Simulation summary

| Compound | Symmetry | Method | Result | observed |
|---|---|---|---|---|
| KIr(SO4)2 | C2/m | DFT (r2SCAN) | density 4.31 g/cm³; energy above competing phases -12 meV/atom; cohesive energy 4.47 eV/atom | - |
| LiHgO | C2/m | rev-vdW-DF2 | density 6.78 g/cm³; energy above competing phases 143 meV/atom | - |
| BaZn5 | Cmcm | DFT (r2SCAN) | density 6.54 g/cm³; energy above competing phases -40 meV/atom; cohesive energy 1.83 eV/atom; states at Fermi level 0.37 per eV per atom | - |
| W3O6(BO3)2 | P1 | DFT (PBEsol) | density 5.11 g/cm³ | - |
| Li2AlBS4 | I-4 | DFT (r2SCAN) | density 2.15 g/cm³; energy above competing phases 28 meV/atom; cohesive energy 4.26 eV/atom | - |
| Ra2Pt | P63mc | DFT (r2SCAN) | density 7.25 g/cm³; energy above competing phases -62 meV/atom; cohesive energy 3.51 eV/atom; states at Fermi level 0.41 per eV per atom | - |
| YF3 | P63/m | DFT (r2SCAN) | density 4.54 g/cm³; energy above competing phases 18 meV/atom; cohesive energy 6.16 eV/atom | YF3 (Pnma): density = 5.069 g/cm³, cohesive energy = 6.14 eV per atom (heats of formation) |
| BaNb2O6 | P-3 | DFT (r2SCAN) | density 4.94 g/cm³; energy above competing phases 11 meV/atom; cohesive energy 6.66 eV/atom | BaNb2O6 (phase not stated): density = 5.44 g/cm³ |